tetragonal Ag1 Cu1 Ti8 Zn2 in I4/mmm, No. 139 by TM (remark: doubtful: it includes the strain energy of another functional's geometry) -> formation energy referenced to the P4/mmm phases of Ti4AgZn and Ti4CuZn 13.14 meV/atom